Calculated properties

crystal	system	functional	remark	result
amorphous oxide with a metal composition of In:Ga:Zn = 4:2:3	Zn atom (bonded to 4 O; 3.39 Å from the defect) at an O vacancy holding one H (charge -1; as H on metal; the missing O was bonded to 1 In, 1 Ga and 1 Zn; nearest metals Zn at 1.8 Å, In at 1.8 Å, In at 2.8 Å, In at 2.9 Å and Ga at 3.1 Å)	HSE06 on r2SCAN geometries	such values missed their lab check; a learned potential made the glass; metals trap two of the electrons, and in HSE06 such forms are almost never as stable as charge +1	⁶⁷Zn NMR quadrupolar coupling parameter C_Q 18.4 MHz
gas-phase dissociative ionization e⁻ + SnMe3(SiH3) → SnMe2(SiH3)⁺ + CH3 + 2 e⁻	-	ωB97M-V//ωB97X-D3(BJ)	not checked against measurements	thermochemical threshold at 0 K 9.31 eV
single layer of SnS-type SnS	at -1% biaxial strain, relaxed from a polar start	HSE06 on r2SCAN+rVV10 geometries	not checked against measurements	valence band maximum relative to the vacuum above (at 0.75 of the way from Γ to X) -5.034 eV; CBM energy at 0.81 of the distance from Γ to Y, referenced to the top-surface vacuum level -2.909 eV
SiO2 on (001) silicon (model 4)	Si atom (bonded to 4 O at 1.60 to 1.63 Å; 3.0 Å from the defect's centre; 5.7 Å into the amorphous SiO2 from the interface) at a Si dangling bond (backed by three O) (charge 0; spin moment 1 μB; 3.3 Å into the amorphous SiO2 from the interface) in a stack	HSE06 ΔSCF	atoms' shifts narrowly missed their lab check; one small model of the interface; the mean of any spin-split line; the frozen core made Si's shifts 12% too large in test molecules	XPS binding-energy shift of Si 2p from the same atom's defect-free value -0.02 eV
amorphous oxide with a metal composition of In:Ga:Zn = 1:2:1	Ga atom (bonded to 4 O; 3.84 Å from the defect) at interstitial H (charge -1; as H on metal; nearest metals Zn at 1.6 Å, In at 1.9 Å, Ga at 2.8 Å, In at 2.9 Å and In at 2.9 Å)	r²SCAN	not checked against measurements; a learned potential made the glass; usually not the lowest form at this charge; without the cell's charged background, about 0.2 eV higher per unit of positive charge; with the core hole its sign may differ	Ga 1s BE shift (initial state only) vs. mean Ga BE of the defect-free film -0.27 eV; initial-state contribution to the Ga 1s binding energy shift, referenced to the same atom with no defect present 0.00 eV
β-Ga2O3 (space group C2/m) doped with 9.5×10²⁰ cm⁻³ Mo substituting for 2.5% of the Ga	periodic array of neutral dopants, site beside 6 O, at the undoped r2SCAN lattice, no spin-orbit coupling	r²SCAN	not checked against measurements	Mo contribution to the conduction band minimum 1.4 %; energy of the minority-spin conduction band edge relative to the majority-spin edge 0.009 eV
β-Si3N4(0001) (NH2: 6.0 nm⁻², NH: 6.0 nm⁻²)	etch step (*N)SiF3 + MeOH(g) → *NH + SiF3(OCH3)(g) (MeOH breaking the last Si-N back bond; once the site has reacted with 2 HF; the site also has a dative bond), 1.50 nm² cell	HSE06-D3(BJ)//r2SCAN+rVV10	r2SCAN+rVV10 missed its lab check on barriers; the reference surface relaxed to a lower form	barrier height ΔE‡ above the adsorbed pre-reaction complex 1.06 eV; energy of the transition state with respect to the infinitely separated reactants 0.50 eV; reverse activation energy relative to the adsorbed products 1.48 eV
CH3CH2C_ads on cobalt (0001)	-	rev-vdW-DF2	-	d_min(C–Co), adsorbate C to surface Co 1.87 Å; longest intra-adsorbate C-C bond length 1.53 Å; longest carbon-hydrogen bond length in the adsorbate 1.11 Å